Calculations on C3 Si2 Ta1 in P3m1 (+1% strain applied along the [0001] axis) with N12 yield an electronic DOS in a window of about ±0.2 eV centered on the Fermi energy of 0.422 states/eV per atom, a strain-induced change in total energy of 1.411 meV atom⁻¹ and a uniaxial normal stress (compression negative) of 4.016 GPa.

Calculations on Pd1 Pt7 in Fm-3m with r²SCAN yield an electron-phonon coupling constant λ of 0.563 and an electron mean free path at 300 K of 5.214 nm.

Calculations on As4 Ga3 In4 P3 in R3m (-1.5% strain applied along the [0001] axis) with r²SCAN yield an avg. transverse strain εT of 0.342 %.

With optPBE-vdW, we obtain for As1 B2 N1 in P-4m2 (-1.6% strain applied along the [001] axis) a strain-induced change in total energy of 3.074 meV atom⁻¹ and a uniaxial normal stress (compression negative) of -6.132 GPa.

Calculations on Al1 La1 Te2 in Pm with PET-OMat-S (machine-learned potential) yield a VRH shear modulus G of 29.79 GPa, an aggregate Young's modulus Y (VRH) of 73.64 GPa, a VRH Poisson's ratio of 0.236, a polycrystalline P-wave velocity of 3.818 km/s, a transverse acoustic velocity vT in polycrystalline form of 2.244 km/s and an elastic Debye temperature θD of 239.5 K.

Calculations on Mg1 O6 Pt3 in Cmmm with MN15 yield a calculated minimum vertical band gap of 3.348 eV.

With r²SCAN, we obtain for Si2Ge3C in Cm a density of 4.543 g/cc, an avg. NN distance rNN of 2.103 Å, a unit-cell parameter a of 12.19 Å, a cell length b of 3.630 Å, a lattice parameter c of 5.213 Å and a β angle of the conventional unit cell of 115.0 degrees.

With r2SCAN+rVV10, we obtain for Ir1 Si2 in I4/mcm a calculated band-gap energy of 0.00 eV.